Simulation summary

- TaSiTe (P4/nmm), sheet, 1 layer: r2SCAN+D3(BJ) mean nearest-neighbor separation 2.663 Å, thickness d from the bottommost to the topmost atom 6.811 Å, unit cell dimension a 3.514 Å
- PtV₂Te₆, neutral Pt antisite on the vanadium site in a sheet, 27-atom cell: DFT (PBEsol) DOS within ~0.4 eV of E_F 0.536 states/eV per atom, largest single-site spin moment (m_max) 0.000 μB
- Y₂Pt₄Ga₃Si (C222), substitutional In impurity at the Ga site (4-fold site), 1 in 9: hybrid DFT (HSE06) DOS within ~0.4 eV of E_F 0.312 states/eV per atom
- (100) Ga₂AlAs₃ surface (C2), 6.0 Å film: PBEsol+D3 electron affinity 4.77 eV
- Sn₂TiTe₅Se (Cm): rev-vdW-DF2 ΔH_f -0.32 eV per atom
- (111) WMo surface (Fd3̄m), 7.3 Å film: r2SCAN+SOC workfunction 4.29 eV
- TaP (tantalum phosphide) (I4₁md), neutral Ta self-interstitial, 36-atom cell, Ta-rich: DFT (LDA) (remark: doubtful: it includes the strain energy of another functional's geometry) defect formation energy 5.75 eV
- Ir₂Co₂NiAl₅, film, in (110) orientation,, about 8 Å thick ({101} on the underlying tetragonal axes), with Pt for the outermost Al: DFT (r2SCAN) DOS within ~0.2 eV of E_F 0.443 states/eV per atom, spin polarization near the Fermi level -8.75 %, largest single-site spin moment (m_max) 1.706 μB
- Zr5Ni2 (C2/c): r2SCAN+rVV10 atomic volume 19.8 Å³/atom
- (001) MnPt₂Cu₆ surface (C2/m), 11.1 Å film: DFT (PBEsol) (remark: not the ground state) workfunction 5.00 eV
- NiWO₄ (nickel tungstate) (P2/c), substitutional Al impurity at the Ni site, 1 in 4: AM05 (remark: not the ground state) total spin moment m_s of the cell 5 μB, largest single-site spin moment (m_max) 1.351 μB
- (101̄0) UOs₂ surface (P6₃/mmc), 14.0 Å film: BEEF-vdW (remark: doubtful: it includes the strain energy of another functional's geometry) surface energy σ 2.58 J/m²
- NbCoAl (Amm2), neutral Al antisite on the Co site (site 2 of 3), 36-atom cell: DFT (r2SCAN) DOS within ~0.4 eV of E_F 0.812 states/eV per atom
- VSe₅ (Cmcm), 2D sheet, 2 layers: r2SCAN+rVV10 workfunction 4.62 eV
- CdZn₂S₂Te (Imm2), substitutional Cu impurity at the Zn site, 25% Cu: DFT (r2SCAN) (remark: doubtful) total spin moment m_s of the cell 0.166 μB, largest single-site spin moment (m_max) 0.037 μB
- (100) Rb₂AsOF₅ surface (I4mm), 8.9 Å film: DFT (r2SCAN) calculated E_g 4.14 eV